First-principles data

crystal  symmetry  system  method  remark  result
Me2O adsorbed on bare Cu(111)  -  molecular adsorbate, areal density 1.14 nm⁻²  r2SCAN+rVV10  this method missed its lab check  adsorption energy (negative if bound) -0.61 eV
pentamolybdenum trisilicide  I4/mcm  (100)-oriented surface, outer planes as cut: Mo2Si2/Mo2/Si2/Mo2 at depths of 0.0/0.7/1.6/2.2 Å, axes: 9.7 × 9.7 × 4.9 Å  r2SCAN+rVV10//rev-vdW-DF2  not checked against measurements  surface energy (at mid-range chemical potentials) 3.47 J/m2
GaSb  F-43m  30° Shockley partial, Burgers vector 1/6⟨112⟩, line along ⟨110⟩, glide plane (111), core structure: glide set, with its core atoms paired along the line, dipole array with cores 21 Å apart  dielectric-dependent r2SCAN hybrid on r2SCAN geometries  the same calculation in HSE06 missed its lab check  highest filled level above the bulk valence band (over both cores, with a bulk gap of 0.7 eV) 0.10 eV; lowest empty level above the bulk valence band (over both cores, with a bulk gap of 0.7 eV) 0.61 eV
polar orthorhombic (Pca21) HfO2 with Ni on 6.25% of the cation sites and compensating vacancies on 3.12% of the O sites  -  stress-free, one quasi-random Hf30Ni2O62 cell, uniform polarization reversal with the polar and spacer layers swapping roles  DFT (LDA)  not checked against measurements  energy of the reversed state relative to the start, with the dopants left in place 39.3 meV per formula unit; spontaneous polarization (half the charge switched along c) 48.2 μC/cm²
PSG with a 1:8 P:Si atomic ratio (modeled as Si32P4O74)  -  reaction Si-O + H2O → Si-OH + H-O of one molecule with one Si-O bond, for one representative 1.62 Å Si–O bond, attacked Si coordinated by 4 O, leaving O by 2 Si, Si–O–Si angle 148°  transition-state theory on r2SCAN+rVV10  not checked against measurements; the glass is a bond-switching model; no tunnelling or back reaction  log10 of the prefactor in s⁻¹ (including the zero-point term, 25 °C) 13.7; log10 of the rate constant in s⁻¹ (once the molecule is beside the bond, 400 °C) 0.0; log10 of the rate per bond in s⁻¹ (in equilibrium with the gas at 1 bar, 400 °C) -6.1; log10 of the prefactor in s⁻¹ (including the zero-point term, 400 °C) 12.8; log10 of the rate constant in s⁻¹ (once the molecule is beside the bond, 900 °C) 5.1; log10 of the rate per bond in s⁻¹ (in equilibrium with the gas at 1 bar, 900 °C) -1.3
H/Si(100)-(2×1) (1 ML, one H per dimer atom)  -  Cl atom (in C3H7Cl2Si; bonded to Si; one of 2 alike) of the adsorbed product of the step Si-H* + Si(nPr)Cl3 → Si-Si(nPr)Cl2* + HCl, surface coverage 0.85 nm⁻²  PBEsol ΔSCF on r2SCAN+rVV10 geometries  not checked against measurements; the product may have lower forms  core-level Cl 2p3/2 binding-energy shift (relative to Cl bonded to Si in gaseous Si(nPr)Cl3) -1.94 eV
wet-etch step in which aqueous OH⁻ breaks the Si-O bond of the SiO2 cluster model Si(OH)3-OSi(OH)F2  -  with 3 extra explicit water molecules and 1 M etchant, via an associative route  PBE0-D3(BJ)/SMD//B3LYP-D4  this method missed its lab check; the change with temperature is unreliable  log10 of the Eyring rate per bond in s⁻¹ (80 °C, 1 mol/L of etchant) 2.6
amorphous oxide with a metal composition of In:Ga:Zn = 5:1:3  -  In atom (neighbours O at 2.11, 2.17, 2.17, 2.20 and 2.32 Å; H at 1.88 Å; nearest metal Ga at 3.11 Å; 1.88 Å from the defect) at interstitial H (charge -1; as H on metal; nearest metals In at 1.9 Å, In at 2.1 Å, Ga at 2.2 Å, Zn at 3.0 Å and Zn at 3.1 Å)  LAK ΔSCF on r2SCAN geometries  not checked against measurements; a learned potential made the glass; usually not the lowest form at this charge; without the cell's charged background, about 0.2 eV higher per unit of positive charge  core-level In 3d binding-energy shift (relative to its element's mean in the defect-free film) -0.19 eV
amorphous indium zinc oxide with an atomic In:Zn ratio of 1:3  -  In atom (bonded to 5 O; 3.26 Å from the defect) at interstitial H (charge +1; as a hydroxyl; nearest metals Zn at 2.4 Å, Zn at 2.4 Å, Zn at 2.5 Å, Zn at 2.9 Å and Zn at 2.9 Å)  DFT-r2SCAN  such values missed their lab check, which had only other elements; a learned potential made the glass  quadrupole coupling C_Q of ¹¹⁵In 242 MHz; field-gradient asymmetry η 0.44
native oxide of molybdenum, modeled as amorphous MoO3 with 4.1 OH per nm²  -  reaction OH* + AcOH → OAc* + H2O (AcOH = acetic acid), 1.46 nm² supercell  rev-vdW-DF2//r2SCAN+rVV10  not checked against measurements; one patch of a glass that a learned potential made  reaction energy (from the separated reactants to the adsorbed products) -0.46 eV; reaction energy (from the separated reactants to the separated products) 0.04 eV; desorption energy of the gaseous product 0.50 eV
InF3(01-12) surface  -  reaction In* + 3 F* + 3 H2(g) → In vacancy + InH3(g) + 3 HF(g) at a top In atom (originally bonded to 6 F), 1.17 nm² surface cell  RPBE//r2SCAN+rVV10  r2SCAN+rVV10 missed its lab check on which materials etch  overall reaction energy per atom removed 4.49 eV
amorphous In-Ga-Zn oxide (In:Ga:Zn = 2:1:3)  -  O atom (bonded to 1 In and 2 Zn; to 2 In and 2 Zn without the defect; 2.75 Å from the defect) at interstitial H (charge -1; as a hydroxyl; nearest metals Zn at 2.5 Å, Zn at 2.5 Å, Zn at 2.6 Å, In at 2.7 Å and In at 2.7 Å)  HSE06 on r2SCAN geometries  such values missed their lab check; a learned potential made the glass; metals trap two of the electrons, and in HSE06 such forms are almost never as stable as charge +1; includes a lasting rearrangement of the glass  quadrupole coupling C_Q of ¹⁷O 4.33 MHz
monoclinic ZrO2  P21/c  La on Zr's site, charge 0, spin 1/2, about C1 symmetry, nucleus: Zr with 7 O at 2.03 to 2.47 Å, 2.05 Å from the atom with the most spin  DFT-HSE06  a lower, rearranged state exists  quadrupole coupling eQVzz/h of ⁹¹Zr 28.7 MHz; field-gradient asymmetry η 0.63; net spin on the atom (in its Voronoi cell) -0.016 electrons; net s spin on the atom (in its PAW sphere) -0.003 electrons; net p spin on the atom (in its PAW sphere) -0.001 electrons; net d spin on the atom (in its PAW sphere) -0.012 electrons
dissociation of adsorbed SiH2Cl2 into adsorbed SiHCl2 and H on W(110)  -  -  harmonic transition-state theory on r2SCAN+rVV10//rev-vdW-DF2  the same calculation in rev-vdW-DF2 missed its lab check on barriers; it probably has a faster way to split  log10 of the forward rate constant in s⁻¹ (200 °C) 12.9; log10 of the forward rate constant in s⁻¹ (300 °C) 12.9; log10 of the forward rate constant in s⁻¹ (400 °C) 13.0; log10 of the backward rate constant in s⁻¹ (300 °C, per site at unit coverages) 10.7; log10 of the reaction probability per collision from the gas (300 °C) 0.0
dissociation of adsorbed CH2CHCH2O into adsorbed CH2CHCHO and H on Rh(111)  -  -  harmonic transition-state theory on r2SCAN+rVV10//rev-vdW-DF2  the same calculation in rev-vdW-DF2 missed its lab check on barriers; the slab's lower magnetic state isn't used  log10 of the forward rate constant in s⁻¹ (200 °C) 12.3; log10 of the forward rate constant in s⁻¹ (300 °C) 12.4; log10 of the forward rate constant in s⁻¹ (400 °C) 12.6; log10 of the backward rate constant in s⁻¹ (300 °C, per site at unit coverages) 4.8
single Ir adatom at an Zn-substituted A-type step of Ir(111), with every second edge atom replaced by Zn  -  -  transition-state theory on PBEsol with r2SCAN+rVV10's prefactor  the same calculation in r2SCAN+rVV10 missed its lab check on barriers; the adatom is metastable, as it's lower once it enters or rearranges the surface; the added element's arrangement is assumed; the prefactor is assumed, and may be tenfold off; only a scale, as the barrier is under 3 kT  rate per path of descending the step by exchange (25 °C) 2.2e+11 s⁻¹; rate per path of descending the step by exchange (100 °C) 3.6e+11 s⁻¹; rate per path of descending the step by exchange (250 °C) 6.4e+11 s⁻¹; rate per path of descending the step by exchange (400 °C) 8.8e+11 s⁻¹
dissociation of adsorbed cyclo[CCCH2CH2CCCH2CH] into cyclo[CCCH2CH2CCCHCH]* and H* on Ru(0001)  -  -  harmonic transition-state theory on RPBE//rev-vdW-DF2  -  log10 of the forward rate constant in s⁻¹ (200 °C) 6.4; log10 of the forward rate constant in s⁻¹ (300 °C) 7.6; log10 of the forward rate constant in s⁻¹ (400 °C) 8.5; log10 of the backward rate constant in s⁻¹ (300 °C, per site at unit coverages) 4.3
reaction Ni(CH3CH(CH3)NCHCHNC(CH3)CH3)(iPr-dad)* → Ni(iPr-dad)* + CH3CH(CH3)NCHCHNC(CH3)CH3* on Al/Ni-terminated NiAl(110)  -  iPr-dad: 1,4-diisopropyl-1,4-diazabutadiene  harmonic transition-state theory on optB88-vdW//rev-vdW-DF2  the same calculation in rev-vdW-DF2 missed its lab check on barriers; the barrier may be far too high, as the path may not begin at the reactant's lowest pose  log10 of the forward rate constant in s⁻¹ (200 °C) 3.1; log10 of the forward rate constant in s⁻¹ (300 °C) 4.7; log10 of the forward rate constant in s⁻¹ (400 °C) 5.9; log10 of the backward rate constant in s⁻¹ (300 °C, per site at unit coverages) 0.4
PtHg4  Im-3m  crystal structure from r2SCAN  r2SCAN + SOC + Boltzmann transport with a constant mean free path  the same calculation in r2SCAN missed its lab check  apparent carrier density from the size of the mean Hall coefficient at 295 K 0.230 ×10²² cm⁻³; Hall mobility at 295 K per nm of mean free path 6.67 cm²/(V s)
amorphous Al2O3 with 7.2 OH per nm²  -  C atom (in C3H9Si; bonded to 3 H and Si; one of 3 alike) of the adsorbed product of the step O-H* + SiMe3(NMe2) → O-SiMe3* + HNMe2, coverage 0.90 per nm²  HSE06 ΔSCF on r2SCAN+rVV10 geometries  not checked against measurements; one small patch, and a learned potential made the glass; the surface is metastable, as it has a lower form; the product may have lower forms  core-level C 1s binding-energy shift (relative to C bonded to 3 H and Si in gaseous SiMe3(NMe2)) -1.04 eV
second transition state in the aqueous oxidation of the Si-Si bond of Si(OH)F-Si on an edge of a ten-atom cage cut from silicon and capped with H, as on a (100) face (a cluster model of silicon) by H2O2  -  3 further explicit waters, etchant at 1 mol/L, multistep oxidation; at this point: Si-O forms, Si-Si breaks, O-O breaks and H transfer  B3LYP-D4/C-PCM  -  Si-Si distance (bond to the leaving group) 2.478 Å; magnitude of the imaginary frequency 242 cm-1
cubic BAs  F-43m  Sn on As's site, charge -1, no free-carrier scattering  r2SCAN + T-matrix and Boltzmann transport  this method missed its lab check on dopants that give free carriers  threshold defect concentration (lowering the lattice thermal conductivity at 300 K by 10%) 7.2e+17 cm⁻³; threshold defect concentration (lowering the lattice thermal conductivity at 300 K by 50%) 7.9e+18 cm⁻³
hafnium zirconate  Pc  pair made of an O vacancy and the H interstitial (V_O–H_i), polar orthorhombic phase, Hf and Zr in alternate (001) planes, charge -3, at a 3-fold site of O, C1 symmetry, atom: the defect's H, with 2 Zr, 1 Hf and 1 O as neighbours  DFT-r2SCAN  -  single-atom (Einstein) wavenumber (stiffest axis, with all other atoms held) 1596 cm-1; single-atom (Einstein) wavenumber (middle axis, with all other atoms held) 1127 cm-1; single-atom (Einstein) wavenumber (softest axis, with all other atoms held) 771 cm-1
an adlayer of NH3 on N/Ti-terminated TiN(100)  -  1.07 nm² cell  harmonic free energies on optB88-vdW//rev-vdW-DF2  not checked against measurements; rough, and ignores reactions  equilibrium coverage (200 °C, under 10 Pa of NH3) 0.0 per nm²; equilibrium coverage (300 °C, under 10 Pa of NH3) 0.0 per nm²; equilibrium coverage (400 °C, under 10 Pa of NH3) 0.0 per nm²